Simulation summary

Formula; Case; Method; Remark; Vibrational frequency of N in the fixed host (lowest of three modes) [cm⁻¹]; Vibrational frequency of N in the fixed host (middle of three modes) [cm⁻¹]; Vibrational frequency of N in the fixed host (highest of three modes) [cm⁻¹]
an extra N atom in amorphous Ti35Al15N50; in one cell, at the most stable site, with nearby atoms Al 1.98, Al 2.01, Ti 2.13, Ti 2.38, Ti 2.46, Ti 2.69, Ti 2.70 Å away; r²SCAN; a learned potential made the glass; 265; 369; 572